First-principles data

wurtzite GaN co-doped with Ca (4.17% of cation sites) and Sn (4.17% of cation sites), cell and ions relaxed to zero stress, single Ga₄₄Ca₂Sn₂N₄₈ SQS cell by DFT-r2SCAN (remark: not checked against measurements) → vL along c at constant D 7.79 km/s